Simulation summary

| compound | system | functional | remark | change in adsorption energy from the clean surface (positive if weaker) [eV] |
|---|---|---|---|---|
| Ru(dmbd)(CO)3 adsorbed on Ru(10-15) precovered with 1.2 dmbd per nm² | 1.69 nm² cell, dmbd: 2,3-dimethylbutadiene | r2SCAN+rVV10//rev-vdW-DF2 | the same calculation in rev-vdW-DF2 missed its lab check on clean surfaces; an adsorbed state may be short-lived; it may split as it lands | 0.84 |
| MoOCl4 adsorbed on Mo(110) with an Si precoverage of 10.7 nm⁻² | 1.12 nm² cell | optB88-vdW//rev-vdW-DF2 | the same calculation in rev-vdW-DF2 missed its lab check on clean surfaces; the surface itself rearranges; an adsorbed state may be short-lived; it may split as it lands; a ligand has nearly left the adsorbed molecule; the clean surface was searched harder than the layer | 3.32 |
| adsorbed AlI3 on the Al-terminated (001) surface of θ-CuAl2 with a 1-dimethylamino-2-propoxide (dmap) precoverage of 2.2 per nm² | 1.83 nm² cell, dmap: 1-dimethylamino-2-propoxide | optB88-vdW//rev-vdW-DF2 | the same calculation in rev-vdW-DF2 missed its lab check on clean surfaces; the surface itself rearranges; an adsorbed state may be short-lived; the clean surface's cell may differ in width | -0.02 |
| CH3CH2O on Ir(111) with 2.5 Me-amd nm⁻² preadsorbed | 1.61 nm² cell, Me-amd: N,N'-dimethylacetamidinate | r2SCAN+rVV10//rev-vdW-DF2 | the same calculation in rev-vdW-DF2 missed its lab check on clean surfaces; the clean surface's cell may differ in width | 0.12 |
| HCOO on the Rh(111) surface at a hexafluoroacetylacetonate precoverage of 1.3 nm⁻² | 1.57 nm² cell, hfac: hexafluoroacetylacetonate | rev-vdW-DF2 | this method missed its lab check on clean surfaces; the clean surface's cell may differ in width | -0.12 |
| TiBr4 adsorbed on the H-precovered Si-terminated C54-TiSi2(111) surface (17.6 H/nm²) | 1.36 nm² cell | rev-vdW-DF2 | this method missed its lab check on clean surfaces; the surface itself rearranges; an adsorbed state may be short-lived; the layer has a lower arrangement that the search missed; the search may have missed a lower arrangement of the layer; may include a further rebuilding of the surface; it binds differently on the clean surface | 0.50 |
| Si2Cl6 adsorbed on Ni/Si-terminated NiSi(111) precovered with 1.3 iPr-amd per nm² | 1.54 nm² cell, iPr-amd: N,N'-diisopropylacetamidinate | rev-vdW-DF2 | this method missed its lab check on clean surfaces; the clean surface's cell may differ in width | -0.08 |
| SiH3CH3 adsorbed on Si-terminated CoSi2(111) precovered with 3.4 acac per nm² | 1.49 nm² cell, acac: acetylacetonate | r2SCAN+rVV10//rev-vdW-DF2 | the same calculation in rev-vdW-DF2 missed its lab check on clean surfaces; the surface itself rearranges; the layer has a lower arrangement that the search missed; the clean surface's cell may differ in width | -0.69 |
| adsorbed SiH3CH3 on tetragonal MoSi2(112) (Si termination, 19.4 Mo/nm² preadsorbed) | 1.24 nm² cell | RPBE//rev-vdW-DF2 | the same calculation in rev-vdW-DF2 missed its lab check on clean surfaces; an adsorbed state may be short-lived; it may split as it lands; it binds differently on the clean surface | -1.63 |
| Si2H6* on Si-terminated NbSi2(10-12) precovered by CH3O* at 7.8 nm⁻² | 1.53 nm² cell | r2SCAN+rVV10//rev-vdW-DF2 | the same calculation in rev-vdW-DF2 missed its lab check on clean surfaces; the surface itself rearranges; an adsorbed state may be short-lived; it may split as it lands; it binds differently on the clean surface | 0.73 |
| Ta(CH3)3Cl2* on Al-terminated Al3Ta(110) precovered by CH3* at 7.2 nm⁻² | 1.4 nm² cell | rev-vdW-DF2 | this method missed its lab check on clean surfaces; the layer has a lower arrangement that the search missed; it binds differently on the clean surface | 0.21 |
| SiH2I adsorbed on Co/Si-terminated CoSi(100) precovered with 2.6 acac per nm² | 1.56 nm² cell, acac: acetylacetonate | optB88-vdW//rev-vdW-DF2 | the same calculation in rev-vdW-DF2 missed its lab check on clean surfaces; the clean surface's cell may differ in width | 1.14 |
| adsorbed SiCl2SiCl3 on tetragonal WSi2(112) (Si termination, 4.8 N/nm² preadsorbed) | 1.24 nm² cell | optB88-vdW//rev-vdW-DF2 | the same calculation in rev-vdW-DF2 missed its lab check on clean surfaces; the surface itself rearranges; the layer rearranges into a lower form than its reference; an adsorbed state may be short-lived | 0.13 |